Calculated properties

- Ni(CH2CHCH2)2* → Ni(CH2CHCH2)(CH2CHCH)* + H* on the Ni-terminated (100) surface of δ-Ni2Si (b < a < c setting) with 6.7 CH3/nm² preadsorbed, periodic surface cell of 1.05 square nanometres: r2SCAN+rVV10//rev-vdW-DF2 (remark: the same calculation in rev-vdW-DF2 missed its lab check on clean surfaces' barriers; the surface itself rearranges; the layer rearranges into a higher form than its reference, and a lower one may exist; getting through the layer probably has a higher barrier) activation barrier relative to the adsorbed reactant 0.80 eV, E_TS − E(gas-phase reactant) 0.25 eV
- dissociation CoF* → Co* + F* on Co/Si-terminated CoSi2(110): r2SCAN+rVV10//rev-vdW-DF2 (remark: the same calculation in rev-vdW-DF2 missed its lab check) activation barrier relative to the adsorbed reactant 0.82 eV
- the reaction CH3CH2CH2CH* → CH3CH2CH2C* + H* on Si/Ti-terminated C54-TiSi2(131) (axes a < b < c): rev-vdW-DF2 (remark: this method missed its lab check) activation barrier relative to the adsorbed reactant 0.79 eV
- reaction Ru(C6H6)(chd)* → Ru(cyclo[CH2CHCHCHCHCH])(C6H6)* + H* on Ru(10-15) precovered with 5.9 O per nm², 1.69 nm² cell, chd: 1,3-cyclohexadiene: optB88-vdW//rev-vdW-DF2 (remark: the same calculation in rev-vdW-DF2 missed its lab check on clean surfaces' barriers; the layer rearranges into a higher form than its reference, and a lower one may exist; an adsorbate's ring lies on the surface, and has nearly left its metal; the barrier may be far too high, as the path may not begin at the reactant's lowest pose; the search may have missed a lower arrangement of the layer; the barrier may be too low, as DFT didn't follow the whole path) activation barrier relative to the adsorbed reactant 0.56 eV
- elementary step Ni(CO)4* → Ni(CO)3* + CO* over the Ni/Si termination of NiSi(111) after deposition of 7.8 Ni atoms per nm², periodic surface cell of 1.16 square nanometres: optB88-vdW//rev-vdW-DF2 (remark: the same calculation in rev-vdW-DF2 missed its lab check on clean surfaces' barriers; an adsorbed state may be short-lived; it may split as it lands; the saddle is mainly another motion than the bond's breaking) activation barrier relative to the adsorbed reactant 0.04 eV
- the reaction C2H5* → C2H4* + H* on Si-terminated HfSi(210) (axes b < c < a): optB88-vdW//rev-vdW-DF2 (remark: the same calculation in rev-vdW-DF2 missed its lab check) activation barrier relative to the adsorbed reactant 0.44 eV
- the reaction Al(C2H5)3* → Al(C2H5)2* + C2H5* on Al-terminated RuAl(100) precovered with 11.2 F per nm², 1.07 nm² cell: r2SCAN+rVV10//rev-vdW-DF2 (remark: the same calculation in rev-vdW-DF2 missed its lab check on clean surfaces' barriers; the layer rearranges into a higher form than its reference, and a lower one may exist; it may split as it lands) activation barrier relative to the adsorbed reactant 0.13 eV
- reaction Hf(N(CH3)2)3(NH2)* → Hf(HN(CH3)2)(N(CH3)2)2(NH)* on Hf/N-terminated HfN(100): r2SCAN+rVV10//rev-vdW-DF2 (remark: the same calculation in rev-vdW-DF2 missed its lab check) activation barrier relative to the adsorbed reactant 1.56 eV
- *HCHO → *CH2 + *O on C6H6*-precovered Mo(110), 1.7 C6H6* nm⁻², periodic surface cell of 1.75 square nanometres: r2SCAN+rVV10//rev-vdW-DF2 (remark: the same calculation in rev-vdW-DF2 missed its lab check on clean surfaces' barriers) activation barrier relative to the adsorbed reactant 0.49 eV, E_a of the reverse step, with the products adsorbed apart as the reference 2.23 eV
- reaction Ti(CH3CH(CH3)O)4* → TiO(CH3CH(CH3)O)3* + CH3CHCH3* on N/Ti-terminated TiN(100): rev-vdW-DF2 (remark: this method missed its lab check) activation barrier relative to the adsorbed reactant 1.17 eV, E_TS − E(gas-phase reactant) -2.74 eV
- cyclo[CH(SiCl2)CHCHCHCH]* ⟶ (Cp)* + SiCl2* on Ti5Si3(0001) with mixed Si/Ti termination: RPBE//rev-vdW-DF2 (remark: the program warned about an electronic state; the saddle has no imaginary mode on a rigid slab; the barrier may be too low, as DFT didn't follow the whole path) activation barrier relative to the adsorbed reactant 0.05 eV
- the reaction Mo(PF3)* → Mo* + PF3* on Si-terminated hexagonal MoSi2(10-11): r2SCAN+rVV10//rev-vdW-DF2 (remark: the same calculation in rev-vdW-DF2 missed its lab check; only an estimate, as no saddle converged) activation barrier relative to the adsorbed reactant 1.33 eV